Calculated properties

Zn5Ga intermetallic [P-6m2] by WC → volume 14.3 Å³/atom